Simulation summary

Crystal  System  Functional  Result
[Ga(C₅H₇NO₄)(H₂O)₃]⁺(aq)  octahedral, singlet, ligand bound by 1 amine N and 2 carboxyl O; ligand, in any protonation state: L-glutamate  ωB97M-V/SMD//B3LYP-D4 with no outer waters  Wiberg bond order, Ga–carboxyl O (minimum) 0.45; largest Wiberg bond index between Ga and a carboxyl O of the ligand 0.50; WBI(Ga–N_amine) 0.43; smallest Ga–O(water) Wiberg bond index (WBI) 0.35; maximum Ga–OH₂ Wiberg bond index 0.38
[Ga(C₁₀H₁₂N₂O₈)(OH)]2- (solvent: water)  distorted octahedral, singlet, ligand bound by 2 amine N and 3 carboxyl O; ligand, in any protonation state: ethylenediaminetetraacetate  ωB97M-V/SMD//B3LYP-D4 with no outer waters  Wiberg bond order, Ga–carboxyl O (minimum) 0.41; largest Wiberg bond index between Ga and a carboxyl O of the ligand 0.42; WBI(Ga–N_amine) 0.31; Ga-OH bond order (Wiberg) 0.65